alpha-silicon nitride, substitutional chromium on the silicon site, on the 6c site with 4 N neighbours at a mean 1.74 Å
functional: r2SCAN with HSE06 band edges
remark: a lower state may be missing; this method missed its lab check
minimum stable charge state: -2 e